{"formula": "Cr1 Hf3 N6 Ti2", "sg": "Pm", "xc": "PET-OMat-S (machine-learned potential)", "volume [Å³/atom]": 10.6}
{"formula": "Ge4 Ni3 Pt1", "sg": "Pmc2₁", "case": "+4.5% uniaxial strain along [100], other dimensions held", "xc": "LDA", "remark": "doubtful", "strain energy E_s [meV/atom]": 17.41}
{"formula": "La1 Y1", "sg": "R3m", "case": "-0.5% biaxial strain in the (0001) plane", "xc": "AM05", "average DOS within approximately ±0.2 eV of the Fermi level [states/eV per atom]": 1.548}
{"formula": "Al2 As2 Ga1 P1", "sg": "P3m1", "case": "+2% biaxial strain in the (0001) plane", "xc": "WC", "strain energy E_s [meV/atom]": 8.894, "⟨σ_∥⟩ (tension positive) [GPa]": 3.163}